Computed values

a film of Nb2Se (001) on RuSb2 (101) was studied in r2SCAN+rVV10 (remark: this method failed a lab check: work of separation), where its work of separation equals 1.36 J/m².
a film of InAs (110) on As2Te3 (201) was studied in r2SCAN+rVV10, where its work of separation equals 0.293 J/m², its shortest distance across equals 3.03 Å and its interface dipole equals 0.340 eV.
a film of HfN (100) on Bi12SiO20 (100) was studied in r2SCAN+rVV10 (remark: this method failed a lab check: work of separation), where its work of separation equals 2.52 J/m².
Within r2SCAN+rVV10, Cmcm Sr3Sn2O7(100) on I-42d ZnGeAs2(100) is found to have a work of separation of 0.967 J/m², a shortest distance across of 1.85 Å and an interface dipole of -2.57 eV.
Within r2SCAN+rVV10, a film of ZrB12 (100) on GeS (001), lattice match 3 (remark: this method failed a lab check: work of separation) is found to have a work of separation of 0.952 J/m².
Ag (111) bonded to N-terminated TaN (0001) (tungsten carbide type) was studied in r2SCAN+rVV10, where its work of separation equals 1.83 J/m², its work of adhesion (at most twice the metal's surface energy) equals 1.83 J/m², its contact angle equals 61.5 degrees and its spacing equals 2.02 Å.
Within r2SCAN+rVV10, a film of AlN (10-10) on PbSe (100) is found to have a work of separation of 0.917 J/m², a shortest distance across of 2.39 Å and an interface dipole of 0.191 eV.
Within r2SCAN+rVV10, a film of TaRu (101) on SrSn (010) is found to have a work of separation of 1.99 J/m², a shortest distance across of 2.87 Å and a contact potential of 2.61 eV.
Within r2SCAN+rVV10, Fm-3m Ni(100) on Im-3m W(100) is found to have a work of separation of 5.36 J/m², a shortest distance across of 2.31 Å and a contact potential of 0.661 eV.
Within r2SCAN+rVV10, Fm-3m BaO(100) on F-43m GaP(100) is found to have a work of separation of 1.23 J/m², a shortest distance across of 1.91 Å and an interface dipole of -3.14 eV.
Within r2SCAN+rVV10, a film of Cu (111) on Zr3GeO8 (103), lattice match 2 (remark: this method failed a lab check: work of separation) is found to have a work of separation of 1.42 J/m².
a film of YF3 (010) on TiO2 (110) [P42/mnm] was studied in r2SCAN+rVV10, where its work of separation equals 0.839 J/m², its shortest distance across equals 1.96 Å and its interface dipole equals -0.598 eV.
Within r2SCAN+rVV10, a film of Al (100) on KH (100) (remark: this method failed a lab check: work of separation) is found to have a work of separation of 0.297 J/m².
a film of MgI2 (0001) on SrV2O6 (100) was studied in r2SCAN+rVV10, where its work of separation equals 0.103 J/m², its shortest distance across equals 3.11 Å and its interface dipole equals -0.0708 eV.
Im-3m Na(111) on Cmce Bi2TeO6(110) was studied in r2SCAN+rVV10 (remark: this method failed a lab check: work of separation), where its work of separation equals 2.59 J/m².
Within r2SCAN+rVV10, TiN (001) bonded to rock salt-structured TiC (001) is found to have a work of separation of 1.41 J/m², a work of adhesion (at most twice the metal's surface energy) of 1.41 J/m², a contact angle of 102 degrees and a spacing of 2.37 Å.
a film of ZnGa2Te4 (100) on cubic GeTe (100) was studied in r2SCAN+rVV10, where its work of separation equals 0.300 J/m², its shortest distance across equals 2.67 Å and its interface dipole equals 0.950 eV.
a film of PtGe2 (101) on ScRh3 (100), lattice match 2 was studied in r2SCAN+rVV10, where its work of separation equals 3.80 J/m², its shortest distance across equals 2.35 Å and its contact potential equals -0.556 eV.
a film of YGe (010) on body-centered cubic W (110), lattice match 2 was studied in r2SCAN+rVV10, where its work of separation equals 3.60 J/m², its shortest distance across equals 2.50 Å and its contact potential equals -0.651 eV.
Within r2SCAN+rVV10, a film of Au (111) on TaIrTe4 (001) is found to have a work of separation of 0.838 J/m², a shortest distance across of 2.80 Å and a contact potential of 0.703 eV.
Within r2SCAN+rVV10, a film of cubic GeTe (110) on InP (110) is found to have a work of separation of 0.828 J/m², a shortest distance across of 2.58 Å and an interface dipole of 0.156 eV.
Within r2SCAN+rVV10, a film of ZnSe (110) on Ag2O (110), lattice match 2 is found to have a work of separation of 0.944 J/m², a shortest distance across of 1.92 Å and an interface dipole of 0.312 eV.
Within r2SCAN+rVV10, a film of NiAl (110) on SrAu2O4 (110) (remark: this method failed a lab check: work of separation) is found to have a work of separation of 3.73 J/m².
Pm-3m Rb3AuO(110) on Pnna SnWO4(010) was studied in r2SCAN+rVV10, where its work of separation equals 0.563 J/m², its shortest distance across equals 2.75 Å and its interface dipole equals -2.65 eV.